Computed values

compound; system; functional; remark; result
F⁺ fragment ion production via e⁻ + SnF(NH2) → Sn(NH2) + F⁺ + 2e⁻ in the gas phase; -; PBE0-D3(BJ)//ωB97X-D3(BJ); not checked against measurements; Eth (thermochemical, 0 K) 22.53 eV
intermediate of the gas-phase ligand exchange Ir(acac)(CO)2 + SiH3N(CH3)2 → Ir(N(CH3)2)(CO)2 + SiH3OC(CH3)(CHC(CH3)(O)); "singlet, with both the old and the new bonds; acac: acetylacetonate"; r2SCAN-D4//ωB97X-D3(BJ); not checked against measurements; ΔH(298 K) relative to separated reactants 10.0 kJ mol⁻¹